| Formula | System | Method | Remark | Result |
|---|---|---|---|---|
| a 5-atom Ag cluster on W(110) | lowest heaped or upright form | r2SCAN+rVV10 | - | minimum Ag-Ag interatomic distance in the cluster 2.67 angstrom; shortest bond length to surface W 2.71 angstrom; Bader charge transfer from the cluster to the support (positive when the cluster loses electrons) -0.77 e; Hirshfeld net spin population N↑ − N↓ of the cluster 0.0 μB; cluster–support adhesion energy, E_adh (gas-phase cluster fixed in the adsorbed geometry as reference, positive for binding) 9.37 eV |
| otherwise hydrogen-covered silicon (001)-(2×1) surface with SB steps in the rebonded configuration | reaction SiH2Cl2(g) → SiHCl2* + H* (dissociative adsorption) at the two atoms of the upper terrace's last dimer (bare Si and bare Si), cell cross-section 4.73 nm² parallel to the surface | rev-vdW-DF2//r2SCAN+rVV10 | r2SCAN+rVV10 missed its lab check on barriers | forward reaction barrier from the adsorbed state 0.21 eV; apparent barrier referenced to separated reactants -0.11 eV; reverse reaction barrier 2.10 eV; effective energy barrier (largest climb from any state to any later state on the path) 0.21 eV |
| antiparallel bilayer of SnSe2 on HfSe2 in AbC CbA stacking | site letters run upward, cations lowercase and anions uppercase, layers constrained to equal in-plane lattice constants | r2SCAN+rVV10 | not checked against measurements | relative energy ΔE (reference: AbC AcB stacking) 75.59 meV per unit cell; van der Waals gap (distance between facing atomic planes) 3.774 angstrom; potential step ΔV (upper minus lower vacuum) 46.8 mV |
| a-InGaZnO (In:Ga:Zn = 10:1:1) | O atom (neighbours Zn at 1.99 Å (which has 5 O), In at 2.00 Å (5 O), In at 2.05 Å (5 O)), quenched sample no. 2, free of defects, convolved with a 1 eV broadening function, energies calibrated on the observed peak of ZnO | LAK with a full core hole on r2SCAN geometries | such values missed their lab check; a learned potential made the glass | O K-edge XANES onset energy at σ = 0.25 Mb 530.95 eV; intensity-weighted mean energy of the O K-edge absorption (528–548 eV) 538.63 eV; location of the 1st of 5 maxima in the O K-edge absorption cross-section 532.5 eV; O K-edge XAS peak position (peak 2 of 5) 534.4 eV; photon energy at the 3rd of 5 O K-edge absorption maxima 536.2 eV; O K-edge XAS peak position (4th of 5 peaks) 537.9 eV |
| the gas-phase reaction SiCl3(CH2CH2CH3) + Si(OH)(OSiH3)3 → Si(OSiH3)3(OSiCl2(CH2CH2CH3)) + HCl | second reactant: a molecular model of a lone silanol; surface modeled: silica | transition-state theory with Eckart tunneling on PBE0-D3(BJ)//ωB97X-D3(BJ) | not checked against measurements; part of the path wasn't followed, so the barrier may be higher | log10 k at 100 °C (high-pressure limit, k in cm³ molecule⁻¹ s⁻¹) -25.0; log10 k at 200 °C (high-pressure limit, k in cm³ molecule⁻¹ s⁻¹) -23.5; log10 k at 300 °C (high-pressure limit, k in cm³ molecule⁻¹ s⁻¹) -22.5; log10 k at 400 °C (high-pressure limit, k in cm³ molecule⁻¹ s⁻¹) -21.8 |
| monoclinic ZrO2 | oxygen–zirconium divacancy (V_O–V_Zr), charge -3, spin 1/2, on the O site with 3 Zr at a mean 2.09 Å, about C1 symmetry, nucleus: Zr with 6 O at 2.05 to 2.27 Å, 3.43 Å from the atom with the most spin | PBEsol on HSE06 geometries | - | net spin within the atom's Voronoi cell 0.280 electrons |
| HfO2 with an amorphous structure | reaction Hf-O + CH3OH → Hf-OCH3 + H-O of one molecule with one Hf-O bond, mean from a sample of 2 typical bonds | rev-vdW-DF2 on r2SCAN+rVV10 geometries | barely checked against measurements; a learned potential made the glass; probably about 0.2 eV too low, to judge by coupled cluster on molecules; the search is unsure in glasses with a metal; many such bonds gave no path; the molecule may have easier ways to react; at some sites the attacked bond doesn't fully break; at some sites a higher saddle may lie on the way | E(TS) − E(free molecule) − E(empty glass) 4.04 eV |
| isolated system of two neutral copper atoms | lowest-lying state found, unrestricted orbitals | scalar-relativistic r2SCAN | - | 2M_S at R = 0.6 Å 0.00; 2M_S at R = 0.7 Å 2; 2M_S at R = 0.8 Å 4; 2M_S at R = 0.9 Å 2; 2M_S at R = 1 Å 2; 2M_S at R = 1.3 Å 0.00 |